Calculated properties

| compound | space group | functional | mean phonon frequency (Ca) [cm-1] | mean phonon frequency (Pt) [cm-1] | mean phonon frequency (In) [cm-1] |
|---|---|---|---|---|---|
| In2PtCa | Cmcm | r²SCAN | 155 | 91 | 112 |